Simulation summary

Crystal & Space group & Theory & Threshold energy for strong absorption (10 per micrometer) [eV] & Optical reflectivity at a wavelength of 589 nm [%] & n at 589 nm & Optical extinction coefficient at a wavelength of 589 nm & n at 193 nm & Optical extinction coefficient at a wavelength of 193 nm \\
\hline
orthorhombic ScGa$_2$YN$_4$ & Pmm2, orthorhombic & PBE0 & 4.693 & 16.36 & 2.358 & 0.000 & 3.624 & 1.296 \\